DFT-PBE predicts that L10-ordered MnGa (under 6 GPa) has a density of states within about 0.2 eV of the Fermi level of 0.454 states/eV per atom, a mean Fermi velocity of 5.344 10⁵ m/s, a spin polarisation near the Fermi level of -25.71 % and a largest spin moment on one atom of 2.404 μB.

DFT-PBE predicts that Hf2 S5 Se1 Ta1 (space group P3m1) has a density of states within about 0.2 eV of the Fermi level of 0.272 states/eV per atom.

DFT-PBE predicts that V (space group Im-3m) has a density of states within about 0.2 eV of the Fermi level of 1.705 states/eV per atom and a mean Fermi velocity of 4.089 10⁵ m/s.

DFT-r2SCAN predicts that Sc1 Si2 V1 (space group Pmma) (under 7.5 GPa) has a density of states within about 0.2 eV of the Fermi level of 0.786 states/eV per atom.